Calculated properties

formula & space group & method & electron effective mass [m_0] \\
\hline
lanthanum actinium gallium nitride La$_2$AcGaN$_4$ & Cmcm & r2SCAN & 0.43 \\